Calculated properties

According to evGW@r2SCAN, InAl2P2As (space group I-4m2) (-3% biaxial strain in the (110) plane) has a computed band-gap energy of 1.95 eV.
At the SCAN+rVV10 level, Zn2Al (space group Cmmm) shows an average DOS within approximately ±0.2 eV of the Fermi level of 0.271 states/eV per atom.